Calculated properties

According to r2SCAN, Be5 Mg1 S2 Te4 [P3m1] (+3% axial strain along [0001] at fixed cross-section) has a strain energy E_s of 8.270 meV atom⁻¹ and an axial stress under uniaxial loading (tensile positive) of 4.004 GPa.

According to PBEsol, Si5 Sn1 [I-4m2] (+2.4% strain applied along the [110] axis) has a strain energy E_s of 4.027 meV atom⁻¹ and an axial stress under uniaxial loading (tensile positive) of 2.478 GPa.

At the rev-vdW-DF2 level, As4 Se3 [R-3m] (+1.5% axial strain along [1-100] at fixed cross-section) shows a strain energy E_s of 1.643 meV atom⁻¹ and an axial stress under uniaxial loading (tensile positive) of 1.630 GPa.

According to GFN1-xTB (tight binding), InGaAl4P6 [P3m1] (-1% biaxial strain in the (0001) plane) has a strain energy E_s of 2.038 meV atom⁻¹ and a mean in-plane stress σ_∥ (positive = tensile) of -1.492 GPa.

At the PET-OMat-S (machine-learned potential) level, Ca2 Co1 La4 Ni3 [Cm] (-2% (001) biaxial strain) shows a strain energy E_s of 4.349 meV atom⁻¹ and a mean in-plane stress σ_∥ (positive = tensile) of -1.335 GPa.

At the GFN1-xTB (tight binding) level, C1 Ge1 Si10 [P3m1] (+0.75% (11-20) biaxial strain) shows a strain energy E_s of -0.077 meV atom⁻¹ and a mean in-plane stress σ_∥ (positive = tensile) of 0.300 GPa.

At the vdW-DF3-opt1 level, Co1 Ge1 V1 [P63/mmc] (-2.4% (0001) biaxial strain) shows a strain energy E_s of 19.69 meV atom⁻¹ and a mean in-plane stress σ_∥ (positive = tensile) of -10.81 GPa.

According to PET-OMAD-S+D3(BJ) (machine-learned potential), S2 Te1 [C2] ((100) in-plane biaxial strain of +3.6%, no out-of-plane cell relaxation) (remark: doubtful: it relaxed to a cell whose proportions differ from the given one's by over 8%) has a strain energy E_s of 18.99 meV atom⁻¹ and a mean in-plane stress σ_∥ (positive = tensile) of 3.286 GPa.

At the LDA level, C2 Cu1 N3 [Cmcm] (+2% (010) biaxial strain) (remark: doubtful: it relaxed to a cell whose proportions differ from the given one's by over 8%) shows a strain energy E_s of 1.844 meV atom⁻¹ and a mean in-plane stress σ_∥ (positive = tensile) of 1.351 GPa.

According to PET-OMat-S (machine-learned potential), Ni2CuGa [P4/mmm] (+6.75% shear strain between [110] and [001]) has a strain energy E_s of 17.63 meV atom⁻¹ and a shear component of the stress tensor of 7.175 GPa.

According to SevenNet-0 (machine-learned potential), Be1 Li1 O4 V1 [I-4] (+0.75% (100) biaxial strain) has a strain energy E_s of 0.373 meV atom⁻¹ and a mean in-plane stress σ_∥ (positive = tensile) of 0.688 GPa.

According to WC, Ca4 Cl5 P1 [C2/m] (+2% strain applied along the [100] axis) has a strain energy E_s of 1.950 meV atom⁻¹ and an axial stress under uniaxial loading (tensile positive) of 1.119 GPa.

According to r2SCAN, gamma-Sr2GeSe4 (-1.5% (001) biaxial strain) has a strain energy E_s of 2.120 meV atom⁻¹ and a mean in-plane stress σ_∥ (positive = tensile) of -0.782 GPa.

According to PET-OMat-S (machine-learned potential), In1 Sc1 Se2 [P63/mmc] (+1% (0001) biaxial strain) has a strain energy E_s of 1.253 meV atom⁻¹ and a mean in-plane stress σ_∥ (positive = tensile) of 0.769 GPa.

According to SOGGA, Cd1 Mg2 Se4 Zn1 [Cm] (+3% (010) biaxial strain) has a strain energy E_s of 11.81 meV atom⁻¹ and a mean in-plane stress σ_∥ (positive = tensile) of 2.551 GPa.

According to HSE06, As2 Ba1 Cu4 [Cmmm] (-1.2% (100) biaxial strain) (remark: doubtful) has a strain energy E_s of 2.559 meV atom⁻¹.

At the r2SCAN+SOC level, Cs1 Fr3 H4 Pt2 [Amm2] (+1.5% (100) biaxial strain) shows a strain energy E_s of 1.286 meV atom⁻¹ and a mean in-plane stress σ_∥ (positive = tensile) of 0.479 GPa.

According to PBEsol, Cl1 H1 K2 O1 [P21/m] (+2% axial strain along [001] at fixed cross-section) has a strain energy E_s of 0.990 meV atom⁻¹ and an axial stress under uniaxial loading (tensile positive) of 0.760 GPa.

At the r2SCAN+D3(BJ) level, GaBNAs [P-6m2] (+0.5% biaxial strain in the (0001) plane) shows a strain energy E_s of 1.290 meV atom⁻¹ and a mean in-plane stress σ_∥ (positive = tensile) of 2.658 GPa.

According to r2SCAN, Be7 Cd1 S5 Se3 [P3m1] (+1% (0001) biaxial strain) has a strain energy E_s of 1.893 meV atom⁻¹ and a mean in-plane stress σ_∥ (positive = tensile) of 1.786 GPa.

According to PBEsol, O6 Sb2 Sn1 Sr1 [R3] (+4.5% axial strain along [0001] at fixed cross-section) has a strain energy E_s of 2.287 meV atom⁻¹ and an axial stress under uniaxial loading (tensile positive) of 1.036 GPa.

According to r2SCAN, chalcopyrite AgAlTe2 (+0.8% (110) biaxial strain) has a strain energy E_s of 0.943 meV atom⁻¹ and a mean in-plane stress σ_∥ (positive = tensile) of 0.611 GPa.

According to HSE06, In2Ga2PSb3 [P3m1] (-0.8% uniaxial strain along [0001]) has a strain energy E_s of 0.630 meV atom⁻¹ and an axial stress under uniaxial loading (tensile positive) of -0.832 GPa.

At the r2SCAN level, zinc-blende ZnS (+2% axial strain along [001] at fixed cross-section) shows a strain energy E_s of 2.593 meV atom⁻¹ and an axial stress under uniaxial loading (tensile positive) of 2.105 GPa.